Calculated properties

Crystal & Space group & System & Theory & Remark & Total magnetization of the cell [μB] & Largest local magnetic moment (spin contribution) [μB] \\
\hline
InGa3Se3S & P3m1 & Cd substituting for Ga (site 1 of 3), 16.7% Cd & vdW-DF-C09 & doubtful: a missing or small moment may come from starting with too little spin, or none & 0.000 & 0.000 \\